Calculated properties

lithium ozonide [#44] was studied in r²SCAN+rVV10, where its heat of formation equals -0.71 eV atom⁻¹.

the lanthanum molybdenum sulfide La₃MoS₆ [#10] was studied in r²SCAN+rVV10, where its heat of formation equals -1.94 eV atom⁻¹.

Within r²SCAN, the tungsten iridium silicide WIr₃Si₄ [#26] is found to have a heat of formation of -0.53 eV atom⁻¹.

Within r²SCAN, the scandium gallium nitride Sc₃GaN₄ [#160] is found to have a heat of formation of -1.66 eV atom⁻¹.

Within r²SCAN, the yttrium aluminum oxide Y₆Al₂O [#225] is found to have a heat of formation of -0.86 eV atom⁻¹.

vanadium phosphorus trisulfide [#12] was studied in r²SCAN+rVV10, where its heat of formation equals -0.79 eV atom⁻¹.

ScTa₃Fe₆Co₂ intermetallic [#156] was studied in r²SCAN, where its heat of formation equals -0.11 eV atom⁻¹.

Within SCAN, BaCu2O4 [Cmmm] is found to have a heat of formation of -1.48 eV atom⁻¹.

Within r²SCAN, Ti₃OsIr intermetallic [#107] is found to have a heat of formation of -0.77 eV atom⁻¹.

Within r²SCAN, FeIr₂Zn intermetallic [#225] is found to have a heat of formation of -0.24 eV atom⁻¹.

Within r²SCAN+rVV10, ScP₃N₆ [#4] (ISPIN = 1) is found to have a heat of formation of -0.96 eV atom⁻¹.

the titanium nickel arsenide Ti₂Ni₃As₄ [#156] was studied in r²SCAN+rVV10, where its heat of formation equals -0.56 eV atom⁻¹.